Simulation summary

Task: estimate the harmonic transition-state theory on optB88-vdW//rev-vdW-DF2 result for the reaction HfCpCl* → Hf(Cp)* + Cl* on Si-terminated HfSi(210) (axes b < c < a) (remark: the same calculation in rev-vdW-DF2 missed its lab check on barriers).
Answer: decadic logarithm of the forward rate coefficient in s⁻¹ at 200 °C 0.2, decadic logarithm of the forward rate coefficient in s⁻¹ at 300 °C 2.5 and decadic logarithm of the forward rate coefficient in s⁻¹ at 400 °C 4.2

Task: estimate the PBEsol on HSE06 geometries result for Lu on Hf's site next to interstitial Li in monoclinic HfO2 (P21/c) (charge +1, spin 1/2, about C1 symmetry, nucleus: O with 3 Hf at 2.05 to 2.15 Å, 2.7 Å from the atom with the most spin).
Answer: ¹⁷O isotropic hyperfine coupling constant -4.34 MHz, axial component of the ¹⁷O hyperfine tensor, (A∥ − A_iso)/2 -9.93 MHz, ¹⁷O quadrupole coupling constant 0.77 MHz and spin-up minus spin-down electron count in the atom's Voronoi cell 0.063 electrons

Q: What does DFT-LDA give for cation-codoped polar orthorhombic Hf0.5Zr0.5O2 containing Si (3.12% of cation sites) and Ce (3.12% of cation sites) (stress-free, one quasi-random Hf15Zr15SiCeO64 cell, single domain, axis 1 the long one and 3 along the polarization as counted from fluorite) (remark: not checked against measurements)?
A: The 33 component of the piezoelectric stress tensor e is -1.54 C/m², the 31 component of the piezoelectric stress tensor e is -1.11 C/m², the 32 component of the piezoelectric stress tensor e is -1.51 C/m², the 15 component of the piezoelectric stress tensor e is -0.08 C/m² and the 24 component of the piezoelectric stress tensor e is 0.79 C/m².

Task: estimate the LAK with a full core hole on r2SCAN geometries result for an O atom (neighbours Ga at 1.83 Å (which has 4 O), Ga at 1.89 Å (4 O), Ga at 1.92 Å (4 O); 2.22 Å from the defect) at an O vacancy (charge +2; the missing O was bonded to 3 Ga; nearest metals Ga at 2.0 Å, Ga at 2.1 Å, Ga at 2.2 Å, Ga at 2.9 Å and Ga at 3.5 Å) in amorphous multicomponent oxide with In, Ga and Zn cations in a mole ratio of 1:4:1 (remark: such values missed their lab check; a learned potential made the glass; includes a lasting rearrangement of the glass).
Answer: O K-edge absorption onset shift relative to the same atom without the defect 0.05 eV and O K-edge XAS spectral centroid relative to that of the same atom in the absence of the defect 0.00 eV

Q: What does RPBE//rev-vdW-DF2 give for the reaction Ti(CH3)2Cp2(g) + 2 SiH3CH3(g) → TiSi2(s) + 14/3 CH3CCH(g) + 14/3 H2(g) (remark: this method missed its lab check, putting depositions too far uphill)?
A: The reaction energy without zero-point or thermal corrections is 7.64 eV, the Gibbs reaction energy at 200 °C, all gases at 1 bar each is 2.58 eV, the Gibbs reaction energy at 300 °C, all gases at 1 bar each is 1.67 eV and the Gibbs reaction energy at 400 °C, all gases at 1 bar each is 0.75 eV.

Q: What does ωB97M-V//r2SCAN+rVV10 give for the etch reaction AgCl(s) + HBr(g) → AgBr(g) + HCl(g) of bulk AgCl (Fm-3m) (remark: only r2SCAN+rVV10 has a lab check's verdict)?
A: The ΔE_rxn per atom removed (overall reaction) is 2.04 eV.

Task: estimate the HSE06 on r2SCAN geometries result for an O atom (bonded to 3 In and 1 Ga; to 2 In and 1 Ga without the defect; 3.76 Å from the defect) at interstitial H (charge -1; as a hydroxyl; nearest metals Ga at 2.3 Å, Zn at 2.5 Å, In at 2.6 Å, Ga at 3.1 Å and In at 3.1 Å) in amorphous multicomponent oxide with In, Ga and Zn cations in a mole ratio of 2:3:1 (remark: such values missed their lab check; a learned potential made the glass; metals trap two of the electrons, and in HSE06 such forms are almost never as stable as charge +1; includes a lasting rearrangement of the glass).
Answer: C_Q(¹⁷O) 2.98 MHz

Task: estimate the HSE06 at r2SCAN's lattice result for a pair made of substitutional silicon on the hafnium site and substitutional tantalum on the hafnium site in ordered Hf0.5Zr0.5O2 (Pc, no. 7) (polar orthorhombic phase, Hf and Zr in alternate (001) planes, charge +1, C1 symmetry, local vibrational mode: the 3rd highest of 3) (remark: its lab check passed, but had no case like this; may lie within the host's longitudinal optical band).
Answer: wave number within the harmonic approximation 845 cm⁻¹

Q: What does rev-vdW-DF2//r2SCAN+rVV10 give for the reaction AsH2* → AsH* + H* (decomposition of an adsorbed fragment; the group's H moves to a surface Ge atom that is two bonds from its site, and its As atom bonds to a surface Ge atom that is two bonds from its site) at the two atoms of one dimer (Ge-AsH2 and Ge-H) on Ge-terminated Si(001)-(2×1), clean apart from the reaction site, with Ge as the top atomic layer (2.36 nm² cell) (remark: not checked against measurements; a bare dimer is flat rather than buckled in some state)?
A: The best-site reaction energy to the product, among the sites sampled is -0.26 eV.

Q: What does r2SCAN+rVV10 give for the removal of one surface atom as SrF2(g) on initially bare tetragonal SrTiO3(001), TiO2-ended, after adsorbing 5.0 HF per nm² (1.21 nm² cell) (remark: not checked against measurements; a rebuilt layer, which a real surface needn't reach; an upper bound)?
A: The energy cost of removal at the easiest site found, with any ligands abstracted from the surface is 5.80 eV.

Q: What does r2SCAN+rVV10//rev-vdW-DF2 give for HF adsorbed on Si-terminated TaSi2(10-12) precovered with 15.7 F per nm² (1.53 nm² cell) (remark: the same calculation in rev-vdW-DF2 missed its lab check on clean surfaces; the surface itself rearranges; the layer rearranges into a lower form than its reference; the layer has a lower arrangement that the search missed; the search may have missed a lower arrangement of the layer; may include a further rebuilding of the surface)?
A: The adsorption energy (negative values indicate binding) is -0.32 eV and the adsorption energy relative to that on the clean surface (positive = destabilized) is -0.09 eV.

Task: estimate the HSE06 on r2SCAN geometries result for an O atom (bonded to 2 Ga and 1 Zn; 3.52 Å from the defect) at interstitial H (charge +1; as a hydroxyl; nearest metals Ga at 2.4 Å, Zn at 2.5 Å, Ga at 2.8 Å, Zn at 2.9 Å and Ga at 3.1 Å) in amorphous multicomponent oxide with In, Ga and Zn cations in a mole ratio of 3:2:1 (remark: such values missed their lab check; a learned potential made the glass).
Answer: C_Q(¹⁷O) 5.91 MHz

Q: What does CCSD(T)//ωB97X-D3(BJ) give for the gas-phase dissociation SeH(NEt2) → SeH + NEt2 (remark: not checked against measurements)?
A: The bond cleavage energy at 0 K is 2.03 eV.

Q: What does RPBE//rev-vdW-DF2 give for H2O2* → OOH* + H* on Mo(110) precovered with 2.9 (CH3)3CN/nm² (1.75 nm² cell) (remark: only an estimate, as no saddle converged; a reactant or product has no intact minimum; the clean surface's cell may differ in width; the clean surface's value is doubtful)?
A: The change in apparent activation energy relative to the clean surface, both measured from the gas phase is 0.35 eV.

Task: estimate the transition-state theory on r2SCAN+rVV10 with PBEsol's prefactor result for an Cu adatom at a close-packed step on Cu(100) with Co at alternate step-edge sites (remark: this method missed its lab check on barriers; the added element's arrangement is assumed).
Answer: per-path rate constant for hopping along the foot of the step at 25 °C 2.7e+06 s⁻¹, per-path rate constant for hopping along the foot of the step at 100 °C 4.6e+07 s⁻¹ and per-path rate constant for hopping along the foot of the step at 400 °C 7e+09 s⁻¹

Q: What does r2SCAN meta-GGA give for a pair made of substitutional beryllium on the gallium site and substitutional fluorine on the nitrogen site in GaN (gallium nitride) (charge -1) (remark: such values missed their lab check)?
A: The average change in nitrogen 1s binding energy from its perfect-crystal value for 2 atoms 2.0 Å from the defect center (initial-state approximation) is -0.93 eV, the initial-state N 1s core-level binding energy shift relative to the pristine crystal for an atom 2.3 Å from the defect center is -0.68 eV, the initial-state N 1s core-level binding energy shift relative to the pristine crystal for an atom 2.9 Å from the defect center is -0.41 eV, the average change in nitrogen 1s binding energy from its perfect-crystal value for 2 atoms 3.8 Å from the defect center (initial-state approximation) is -0.53 eV and the average change in nitrogen 1s binding energy from its perfect-crystal value for 2 atoms 4.6 Å from the defect center (initial-state approximation) is -0.56 eV.

Q: What does DFT (PBEsol) give for the band of the Hf-O stretch of O bonded to C and Hf (mixed with the O-C stretch of CH3 bonded to O; 2 modes per cell) at the reacting site before the step O-Hf(OMe)3* + H2S → O-Hf(OMe)2(SH)* + MeOH (earlier: Hf(OMe)4 monomer binds at O-H and loses OMe as MeOH) on SiO2(101) (α-cristobalite, 4.9 single silanols/nm²) (1.6 nm² cell)?
A: The average bond length for the stretching mode is 1.958 Å.

Task: estimate the HSE06-D3(BJ)//r2SCAN+rVV10 result for the reaction Hf* + 4 F* + 2 HNMe2(g) → Hf vacancy + HfF2(NMe2)2(g) + 2 HF(g) at a top Hf atom (originally bonded to 6 F) on HfF4(-111) (1.78 nm² cell) (remark: r2SCAN+rVV10 missed its lab check on which materials etch).
Answer: ΔE_rxn per atom removed (overall reaction) 4.93 eV

Task: estimate the RPBE result for a pair made of carbon in an interstitial position and an osmium-site vacancy in OsSi (osmium monosilicide) (Pm-3m, no. 221) (remark: not checked against measurements).
Answer: formation energy relative to the most stable C site in the extreme Os-rich limit, where a native defect has zero formation energy 2.03 eV, formation energy relative to the most stable C site in the extreme Si-rich limit, where a native defect has zero formation energy 0.00 eV and E_f − E_f,min for C sites at mid-range chemical potentials 0.15 eV

Task: estimate the DFT-LDA result for polar orthorhombic ZrO2 (S.G. 29, Pca21), 3.12% O site vacancies, uncompensated ((001) film at -2% biaxial strain, Zr32O62 cell, lowest unconstrained path found for polarization reversal in 32 formula units) (remark: not checked against measurements; the path passes a structure below both polar states; a path that begins at a vacancy wasn't tried).
Answer: activation barrier for ferroelectric switching 30.5 meV per formula unit

Task: estimate the PW6B95-D3(BJ)//ωB97X-D3(BJ) result for the gas-phase reactant complex of VOCl3 + (CH3)2NNH2 -> VO(CH3N(CH3)NH)Cl2 + HCl (protolysis) (singlet) (remark: not checked against measurements).
Answer: enthalpy relative to the separated reactants at 298 K -65.2 kJ/mol

Task: estimate the harmonic transition-state theory on optB88-vdW//rev-vdW-DF2 result for the reaction Al(CH3CH(CH2)CH3)3Cl* → Al(CH3CH(CH2)CH3)2Cl* + CH3CH(CH2)CH3* on Al/Cu-terminated θ-CuAl2(101) (remark: the same calculation in rev-vdW-DF2 missed its lab check on barriers).
Answer: decadic logarithm of the forward rate coefficient in s⁻¹ at 200 °C 8.9, decadic logarithm of the forward rate coefficient in s⁻¹ at 300 °C 9.5, decadic logarithm of the forward rate coefficient in s⁻¹ at 400 °C 9.9 and log10 of the backward rate constant in site⁻¹ s⁻¹ at 300 °C and unit coverages 2.6

Task: estimate the transition-state theory on HSE06-D3(BJ)//r2SCAN+rVV10 result for the reaction O-H* + InMe3 → O-InMe2* + CH4 (first ligand exchange) on amorphous Al2O3 with 7.2 OH per nm² (1.11 nm² cell) (remark: r2SCAN+rVV10 missed its lab check on barriers; one patch of a glass that a learned potential made).
Answer: base-10 logarithm of the rate constant (s⁻¹) at 100 °C, with the adsorbed state as the initial state 5.9, base-10 logarithm of the rate constant (s⁻¹) at 200 °C, with the adsorbed state as the initial state 7.4, base-10 logarithm of the rate constant (s⁻¹) at 300 °C, with the adsorbed state as the initial state 8.3 and base-10 logarithm of the rate constant (s⁻¹) at 400 °C, with the adsorbed state as the initial state 9.0

Task: estimate the harmonic transition-state theory on rev-vdW-DF2 result for the reaction Rh(MeCp)(chd)* → Rh(MeCp)* + chd* on Rh(211) (chd: 1,3-cyclohexadiene) (remark: this method missed its lab check on barriers; an adsorbate's ring lies on the surface, and has nearly left its metal; DFT didn't follow the whole path).
Answer: decadic logarithm of the forward rate coefficient in s⁻¹ at 200 °C 12.0, decadic logarithm of the forward rate coefficient in s⁻¹ at 300 °C 12.1, decadic logarithm of the forward rate coefficient in s⁻¹ at 400 °C 12.2 and log10 of the backward rate constant in site⁻¹ s⁻¹ at 300 °C and unit coverages -6.7